DFT results

optPBE-vdW predicts that tetragonal V4RhAu3 in I4/mmm, no. 139 has a theoretical band gap of 0.00 eV.
DFT-HSE06 gives tetragonal HfMo3N4 in I4/mmm, no. 139 a theoretical band gap of 0.00 eV.
HSEsol gives orthorhombic WPd2 in Immm, no. 71 ((001) in-plane biaxial strain of +1%) a theoretical band gap of 0.00 eV.
DFT-r2SCAN gives In4Al3P2Sb5 in R3m a theoretical band gap of 0.00 eV.
DD-r2SCANH predicts that Na2Li2SnO4 in C2/m has a theoretical band gap of 5.66 eV.
GFN1-xTB (tight binding) predicts that CaTi2O5 in C2 has a theoretical band gap of 1.11 eV.
r2SCAN-L predicts that rhombohedral Cu5Ge in R32, no. 155 ((0001) in-plane biaxial strain of +2.4%) has a theoretical band gap of 0.00 eV.
GW (G₀W₀@r2SCAN) predicts that orthorhombic Hg3BeSeTe3 in Pmm2, no. 25 has a theoretical band gap of 0.51 eV.
r2SCAN+rVV10 predicts that tetragonal VRhCoZn in I-4m2, no. 119 (20 GPa) has a theoretical band gap of 0.00 eV.
DFT-HSE06 gives trigonal RaSr2Se3 in P-3m1, no. 164 a theoretical band gap of 2.96 eV.
DSH gives trigonal YSc2In3N6 in P3m1, no. 156 a theoretical band gap of 2.47 eV.
MS0 predicts that CaSn2Te3 in P-3m1 has a theoretical band gap of 0.62 eV.